Computed values

According to r²SCAN+rVV10, Ba<sub>2</sub>Cu<sub>2</sub>ThSe<sub>5</sub> in #12 has a crystal density of 6.50 g cm⁻³, an E<sub>compound</sub> − E<sub>competing</sub> phases of -17 meV per atom and an E<sub>coh</sub> of 4.94 eV/atom.
According to r2SCAN, Tl<sub>3</sub>Mg<sub>2</sub>F<sub>7</sub> in #139 has a crystal density of 7.24 g cm⁻³, an E<sub>compound</sub> − E<sub>competing</sub> phases of 0 meV per atom and an E<sub>coh</sub> of 4.19 eV/atom.
At the r2SCAN level, pyrite-type SiN<sub>2</sub> shows a crystal density of 4.26 g cm⁻³, an E<sub>compound</sub> − E<sub>competing</sub> phases of 375 meV per atom and an E<sub>coh</sub> of 5.37 eV/atom.
According to r²SCAN+rVV10, AuInTe<sub>2</sub> in #122 has a crystal density of 7.18 g cm⁻³, an E<sub>compound</sub> − E<sub>competing</sub> phases of 40 meV per atom, an E<sub>coh</sub> of 3.11 eV/atom and a density of states at the Fermi level of 0.00 per eV per atom.
At the r2SCAN level, Pd3Pt3Sn2Ge in P-62m shows a crystal density of 13.42 g cm⁻³, an E<sub>compound</sub> − E<sub>competing</sub> phases of 18 meV per atom, an E<sub>coh</sub> of 4.91 eV/atom and a density of states at the Fermi level of 0.18 per eV per atom.
According to r²SCAN+rVV10, TlCaBr3 in Pnma has a crystal density of 4.93 g cm⁻³, an E<sub>compound</sub> − E<sub>competing</sub> phases of 14 meV per atom and an E<sub>coh</sub> of 3.57 eV/atom.
At the r²SCAN+U level, Sr2Ni2O5 in Amm2 shows a crystal density of 5.23 g cm⁻³ and an E<sub>compound</sub> − E<sub>competing</sub> phases of 162 meV per atom.
At the r2SCAN level, NaB2F7 in C2 shows a crystal density of 2.22 g cm⁻³ and an E<sub>coh</sub> of 5.07 eV/atom.
At the r²SCAN+U level, MnAu<sub>2</sub>F<sub>8</sub> in #14 shows a crystal density of 6.15 g cm⁻³ and an E<sub>compound</sub> − E<sub>competing</sub> phases of 14 meV per atom.
According to r2SCAN, KNaThF<sub>6</sub> in #147 has a crystal density of 5.03 g cm⁻³, an E<sub>compound</sub> − E<sub>competing</sub> phases of -7 meV per atom and an E<sub>coh</sub> of 5.33 eV/atom. Experiment gives it a density of 4.985 g/cm³ (direct density measurement).
At the r2SCAN level, RaSr<sub>2</sub>TeO<sub>6</sub> in #44 shows a crystal density of 6.48 g cm⁻³ and an E<sub>coh</sub> of 4.92 eV/atom.
At the r2SCAN level, LiAl<sub>3</sub>O<sub>2</sub>N<sub>2</sub> in #164 shows a crystal density of 3.20 g cm⁻³, an E<sub>compound</sub> − E<sub>competing</sub> phases of 149 meV per atom and an E<sub>coh</sub> of 5.60 eV/atom.
At the r2SCAN level, BiCrS<sub>3</sub> in #62 shows a crystal density of 5.63 g cm⁻³, an E<sub>compound</sub> − E<sub>competing</sub> phases of -1 meV per atom and an E<sub>coh</sub> of 3.66 eV/atom.
According to PBE, Ca<sub>2</sub>FeGaO<sub>6</sub> in #14 has a crystal density of 4.63 g cm⁻³, an E<sub>compound</sub> − E<sub>competing</sub> phases of 15 meV per atom and an E<sub>coh</sub> of 5.07 eV/atom.
According to r2SCAN, Ce<sub>2</sub>U<sub>4</sub>Co<sub>9</sub>B<sub>4</sub> in #191 has a crystal density of 12.19 g cm⁻³, an E<sub>compound</sub> − E<sub>competing</sub> phases of 83 meV per atom, an E<sub>coh</sub> of 5.33 eV/atom and a density of states at the Fermi level of 0.51 per eV per atom.
At the PBE level, ZrI<sub>2</sub>Cl<sub>2</sub> in #10 shows a crystal density of 3.28 g cm⁻³, an E<sub>compound</sub> − E<sub>competing</sub> phases of 91 meV per atom and an E<sub>coh</sub> of 3.65 eV/atom.